DFT results

Task: estimate the PBE result for HfTi2VO8 (Cm) (remark: doubtful).
Answer: hole mass (harmonic mean over directions) 5.693 m_e

Task: estimate the SevenNet-l3i5 (machine-learned potential) result for a neutral native F interstitial (F_i) in FLi4N (I4_1/a) (pure-element reservoirs, 24-atom supercell).
Answer: defect formation energy -3.67 eV

Q: What does r2SCAN+D4 give for Cd6Mg5HgS6Te6 (P31m) (remark: doubtful: it includes the strain energy of another functional's geometry)?
A: The energy of formation is -0.85 eV per atom.

Q: What does PBE+D3(BJ) give for As substituting for Se (site 2 of 3) in Ga4Se3S (P3m1) (1 in 12) (remark: doubtful)?
A: The substitution energy is 1.56 eV.